| formula | space group | case | theory | remark | result |
|---|---|---|---|---|---|
| Ti-Ni compound Ti7Ni6 | #166 | biaxially strained by +1.5% in the (0001) plane, cell otherwise fixed | HSE | - | calculated band-gap energy 0.0 eV |
| NaMg2InSe4 (sodium magnesium indium selenide) | #40 | - | r²SCANh | - | calculated band-gap energy 2.1 eV |
| Ni-Au-In compound Ni5AuIn9 | #157 | - | PET-OMat-S (machine-learned potential) | - | V/N 19 Å³ per atom |
| Sc2Ti2O7 (scandium titanium oxide) | #227 | at 4 GPa | HSE | - | calculated band-gap energy 4.0 eV |
| KPF6 | R-3 | +3.6% shear strain between [0001] and [11-20] | HSE | - | calculated E_g (direct) 9.736 eV; m_h* (harmonic average over directions) 4.465 m_e; energy difference ΔE with respect to the unstrained lattice 0.387 meV per atom; shearing stress 0.249 GPa |
| CaCrCoC2 | I-4m2 | spins up-up-down | r²SCAN | doubtful | V/N 12 Å³ per atom |
| Rb2KNF6 | Fm-3m | - | GGA-PBEsol | - | V/N 16 Å³ per atom |
| Co4CuAg | P4/mmm | - | SCAN | - | magnetic moment per atom 1.2 Bohr magnetons per atom |
| Cr4ZrSe8 (chromium zirconium selenide) | #164 | in the unit cell of Cr4TiSe8 | PBEsol+DMFT | - | largest paramagnetic-state d-shell local moment at long times 2.994 μ_B; maximum instantaneous local moment of a d shell 3.266 μ_B |
| RbAlS2 (rubidium aluminum sulfide) | #15 | - | PET-OMat-S+D3(BJ) (machine-learned potential) | - | min. optical phonon freq. at Γ (imag. as negative) 33.66 cm^-1 |
| Co6BPb2 | #189 | - | MVS | - | N(E) within ~0.2 eV of E_F 1.262 states/eV per atom; spin polarization P close to the Fermi level -80.81 %; largest on-site spin moment 1.503 μ_B |
| Ti2HfC (titanium hafnium carbide) | #194 | - | HSE | - | min. optical phonon freq. at Γ (imag. as negative) 35.78 cm^-1 |